Calculated properties

Q: What does MACE-MPA-0 (machine-learned potential) give for a neutral O vacancy in ScAlO3 [R3c] (40-atom cell, from the pure elements)?
A: The formation energy is 6.39 eV.

Q: What does PET-MAD-S 1.6 (machine-learned potential) give for neutral Ge_Sn (next to 2 Ge, 1 Si and 1 Sn) in ordered Sn0.25Ge0.375Si0.375 [P1] (32-atom simulation cell, with respect to the elemental phases)?
A: The formation energy is -0.17 eV.

Task: estimate the PW91 result for a neutral H interstitial in Ge5SiN8 [I-4] (28-atom cell, from the pure elements) (remark: doubtful: it includes the strain energy of another functional's geometry).
Answer: formation energy 2.16 eV

Task: estimate the SevenNet-0 (machine-learned potential) result for a neutral Fe vacancy in FePtNi6 [P4/mmm] (32-atom cell, from the pure elements).
Answer: formation energy 1.29 eV

Q: What does revPBE+D3(BJ) give for neutral Va_Ba in cubic BaSnO3 [Pm-3m] (40-atom simulation cell, with respect to the elemental phases)?
A: The formation energy is 9.83 eV.

Q: What does r2SCAN meta-GGA give for neutral Va_O in cubic Lu2O3 (in the oxygen-rich limit, using a cell of 40 atoms)?
A: The formation energy is 6.99 eV.

Q: What does RPBE give for neutral Nb_i in BaPbNb2O6 [P4/mmm] (30-atom simulation cell, with respect to the elemental phases) (remark: doubtful: it includes the strain energy of another functional's geometry)?
A: The formation energy is 5.86 eV.

Task: estimate the MACE-MPA-0 (machine-learned potential) result for neutral Va_Ge (site 1 of 2) in HfSnGe2Si2N8 [P1] (28-atom simulation cell, with respect to the elemental phases).
Answer: formation energy 4.77 eV

Task: estimate the SevenNet-l3i5 (machine-learned potential) result for neutral Va_Si in β-Si3N4 (in the silicon-rich limit, using a cell of 42 atoms).
Answer: formation energy 11.08 eV

Task: estimate the PET-MAD-S 1.6 (machine-learned potential) result for a neutral Ti vacancy in TiNbCN [P-1] (32-atom cell, from the pure elements).
Answer: formation energy 4.52 eV

Task: estimate the DFT-LDA result for neutral Mg_Zn (site 3 of 4) in ordered Mg0.125Zn0.875O [Amm2] (32-atom simulation cell, with respect to the elemental phases) (remark: doubtful: it includes the strain energy of another functional's geometry).
Answer: formation energy -2.17 eV

Task: estimate the RPBE result for neutral Va_Se in CdZn2S2Se [P3m1] (24-atom simulation cell, with respect to the elemental phases) (remark: doubtful: it includes the strain energy of another functional's geometry).
Answer: formation energy 2.69 eV